Calculated properties

DFT (LDA) predicts that Ca₄Se₃ (space group No. 166) (biaxially strained by +1.5% in the (112̄0) plane) has a DOS near E_F (about ±0.2 eV) of 0.194 states/eV per atom.
HLE17 gives Fe₂In₂Ir₂TiZr (space group No. 115) a DOS near E_F (about ±0.2 eV) of 0.235 states/eV per atom.
DFT-PBEsol gives Al₃Ru₂ (space group No. 139) (uniaxial [100] strain of +1.5%) (remark: doubtful: the average over energy may be far from the value at the Fermi level itself, and can even change the other way) a DOS near E_F (about ±0.2 eV) of 0.262 states/eV per atom.
DFT (LDA) predicts that Pt₃Re (space group No. 194) (remark: doubtful) has a DOS near E_F (about ±0.2 eV) of 0.944 states/eV per atom.
DFT-r2SCAN predicts that CCr₃P (space group No. 63) has a DOS near E_F (about ±0.2 eV) of 0.784 states/eV per atom, a DOS spin polarization near E_F of 17.96 % and a max. atomic spin moment m_s of 1.290 Bohr magnetons.
DFT-HSE06 gives Mg₂TiZn (space group No. 123) a DOS near E_F (about ±0.2 eV) of 0.508 states/eV per atom and an average electron speed at the Fermi level of 4.886 10⁵ m/s.
WC predicts that AgAlCuNi (space group No. 47) has a DOS near E_F (about ±0.2 eV) of 0.435 states/eV per atom and an average electron speed at the Fermi level of 5.819 10⁵ m/s.
LAK gives IrSi (space group No. 59) (keeping the NiSi lattice) a DOS near E_F (about ±0.2 eV) of 0.670 states/eV per atom and an average electron speed at the Fermi level of 3.779 10⁵ m/s.
DFT-PBEsol predicts that half-Heusler GeInLi (space group No. 216) has a DOS near E_F (about ±0.2 eV) of 0.041 states/eV per atom, a Hill-averaged shear modulus G_H of 36.86 GPa, a Young's modulus (Voigt–Reuss–Hill average) of 88.50 GPa, an elastic stiffness coefficient c11 of 91.63 GPa, an elastic stiffness coefficient c12 of 28.04 GPa and an elastic stiffness coefficient c44 of 40.69 GPa.
DFT-r2SCAN gives Pb4HgTe5 (space group I4/mmm) (+2% biaxial strain in the (001) plane) (remark: doubtful: the average over energy may be far from the value at the Fermi level itself, and can even change the other way) a DOS near E_F (about ±0.2 eV) of 0.165 states/eV per atom.
HSEsol gives CoAuCu3In (space group P3m1) a DOS near E_F (about ±0.2 eV) of 0.269 states/eV per atom, a DOS spin polarization near E_F of -10.90 % and a max. atomic spin moment m_s of 2.012 Bohr magnetons.
DFT-HSE06 predicts that Z phase (CrNNb) (biaxially strained by +0.8% in the (100) plane) has a DOS near E_F (about ±0.2 eV) of 0.271 states/eV per atom.
DFT-PBEsol predicts that AlCuRu₂ (space group No. 123) has a DOS near E_F (about ±0.2 eV) of 0.831 states/eV per atom, a Hill-averaged shear modulus G_H of 110.4 GPa, a Young's modulus (Voigt–Reuss–Hill average) of 286.1 GPa, an elastic stiffness coefficient c11 of 433.1 GPa, an elastic stiffness coefficient c12 of 73.32 GPa and an elastic stiffness coefficient c13 of 194.6 GPa.
DFT-HSE06 predicts that BaPbNCl (space group Pmm2) (at 4.5 GPa) has a DOS near E_F (about ±0.2 eV) of 0.173 states/eV per atom and an average electron speed at the Fermi level of 3.860 10⁵ m/s.
DFT-r2SCAN gives AlCo₄Ni₃ (space group No. 123) (keeping the Ti₃Co₄Al lattice) a DOS near E_F (about ±0.2 eV) of 1.010 states/eV per atom, a DOS spin polarization near E_F of -69.46 % and a max. atomic spin moment m_s of 1.914 Bohr magnetons.
rev-vdW-DF2 predicts that Pt₂SSe₅Sn (space group No. 156) (biaxially strained by -1.2% in the (0001) plane) has a DOS near E_F (about ±0.2 eV) of 0.096 states/eV per atom, a total energy per atom referenced to zero strain of 2.828 meV/atom and an avg. in-plane stress (+ = tension) of -1.776 GPa.
DFT-PBEsol gives AlCoPtTi (space group No. 216) (uniaxial [001] strain of +1.2%) a DOS near E_F (about ±0.2 eV) of 0.788 states/eV per atom, an average electron speed at the Fermi level of 2.249 10⁵ m/s, a DOS spin polarization near E_F of -8.63 %, a max. atomic spin moment m_s of 1.205 Bohr magnetons, a MAE per atom (> 0 for easy axis) of -0.062 meV/atom and a MAE density (easy axis if positive) of -0.729 MJ/m³.
DFT-PBEsol gives Al₅Cu₄Mn (space group No. 123) a DOS near E_F (about ±0.2 eV) of 0.334 states/eV per atom, a DOS spin polarization near E_F of -39.12 %, a max. atomic spin moment m_s of 1.090 Bohr magnetons, a MAE per atom (> 0 for easy axis) of 0.005 meV/atom, a MAE density (easy axis if positive) of 0.067 MJ/m³ and a m_L (most magnetic element) of 0.023 Bohr magnetons.
DFT-r2SCAN gives HfSnTe₆Zr (space group No. 156) a DOS near E_F (about ±0.2 eV) of 0.207 states/eV per atom.
DFT-r2SCAN gives GaMoRh₆ (space group No. 123) (uniaxial [100] strain of -1.2%) a DOS near E_F (about ±0.2 eV) of 0.604 states/eV per atom, a total energy per atom referenced to zero strain of 2.468 meV/atom and a uniaxial stress σ (positive in tension) of -4.882 GPa.
DFT-PBEsol gives AuCuFePt (space group No. 119) a DOS near E_F (about ±0.2 eV) of 0.801 states/eV per atom, an average electron speed at the Fermi level of 2.743 10⁵ m/s, a DOS spin polarization near E_F of -70.69 %, a max. atomic spin moment m_s of 3.067 Bohr magnetons and a m_L (most magnetic element) of 0.057 Bohr magnetons.
DFT (LDA) predicts that Ag5Sn (space group R32) has a DOS near E_F (about ±0.2 eV) of 0.276 states/eV per atom.
DFT-PBEsol gives ScPt5In2 (space group I4/mmm) (+1.5% biaxial strain in the (001) plane) a DOS near E_F (about ±0.2 eV) of 0.274 states/eV per atom, a total energy per atom referenced to zero strain of 4.504 meV/atom and an avg. in-plane stress (+ = tension) of 2.973 GPa.
r2SCAN+SOC predicts that Ag₉Au (space group No. 47) (remark: doubtful: the k-mesh, or the interpolation on it, may be too coarse) has a DOS near E_F (about ±0.2 eV) of 0.258 states/eV per atom.